First-principles data

We ran HSE06 hybrid DFT on Na on Sn's site in Zn2SnO4 (space group P4122) (remark: this charge state isn't settled) and found that its nearest-neighbour Na–O distance, charge state -3 is 2.23 Å and its Na dopant offset from the lattice site at q = -3 is 0.05 Å.